Simulation summary

## (010)-oriented Ga$_3$NP$_2$ surface (space group Imm2), 21.9 Å film
HSEsol results
calculated electronic band gap: 1.07 eV